Formula	System	Theory	Remark	Vacuum level shift relative to the unmodified surface, referenced to the electrostatic potential deep in the slab [eV]
tetragonal SrTiO3(001) in a reconstructed, hydroxylated SrO-terminated form with OH shared between two Sr and lattice OH, after F substitution of 1.7 OH nm⁻²	1.21 nm² slab cell	HSE06//r²SCAN+rVV10	-	0.57
pristine monoclinic ZrO2(-111) slab after adding 10.5 HBr per nm² as adsorbate	1.33 nm² slab cell	r²SCAN+rVV10	a rebuilt layer, which a real surface needn't reach	0.70
reconstructed fluorinated rutile TiO2(110) with terminal and bridging F, after replacing 2.6 O per nm² by 2 F each	1.15 nm² slab cell	rev-vdW-DF2//r²SCAN+rVV10	a rebuilt layer, which a real surface needn't reach; sensitive to the slab's thickness	0.07
N adsorbed on clean Si(100)-p(2×2) with tilted dimers, 10.2 atoms/nm²	1.18 nm² slab cell	RPBE//r²SCAN+rVV10	a rebuilt layer, which a real surface needn't reach; r2SCAN+rVV10 missed its lab check on level shifts	0.11